Calculated properties

TiRh2 (Pnma), (001) surface, 15.6 Å film by DFT-r2SCAN => average nearest-neighbor distance ⟨d$_{NN}$⟩ 2.509 Å, distance between the top and bottom atomic planes of the slab 14.18 Å, minimum nearest-neighbour distance 2.356 Å
Mg2CdO3 (Cc), neutral H interstitial, 36-atom cell by vdW-DF-cx => calculated largest energy gap near the Fermi level 1.612 eV, calculated energy separation between the highest filled and lowest empty states 0.000 eV
Pd5NiGeSi2 (Amm2), (010) surface, 16.9 Å film by r2SCAN+rVV10 => calculated band gap 0.00 eV
Y$_2$CS (No. 194), (11$\bar{2}$0) surface plane, 7.3 Å thick film by r2SCAN+rVV10 => calculated band gap 1.18 eV
Cu$_2$Pt$_9$Co (No. 123), neutral vacancy on the Pt sublattice (site 4 of 4), 48-atom supercell, referenced to the pure elements by SevenNet-l3i5 (machine-learned potential) => defect formation enthalpy ΔH$_f$ 1.16 eV
SrB$_2$MnO$_6$ (No. 148), Se-for-O substitution, site fraction 1/24 by WC (remark: doubtful: it includes the strain energy of another functional's geometry) => substitution energy E$_{sub}$ 4.75 eV
Sn$_4$Zn$_3$AgCa$_2$ (No. 21), Ge-for-Sn substitution (site 3 of 3), site fraction 1/12 by DFT (LDA) (remark: doubtful: it includes the strain energy of another functional's geometry) => substitution energy E$_{sub}$ -0.13 eV
AlCoIrHf (No. 216), (1 1 0) surface plane, 8.7 Å thick film by vdW-DF-cx => work function φ 4.05 eV
platinum (Pt) (No. 139), substitutional Be impurity, site fraction 1/36 by DFT-PBEsol => average DOS within approximately ±0.4 eV of the Fermi level 1.364 states/eV per atom
Y$_6$C$_3$Se$_2$ (No. 12), neutral interstitial B, calculated in a cell of 33 atoms by DFT-r2SCAN => maximum host-atom displacement 0.710 Å
TaMoCo5Al (Amm2) by vdW-DF3-opt2 => calculated band gap 0.00 eV
Au3In4Sn2 (P-3m1), neutral Sn interstitial, 36-atom cell by DFT-r2SCAN => average DOS within approximately ±0.4 eV of the Fermi level 0.333 states/eV per atom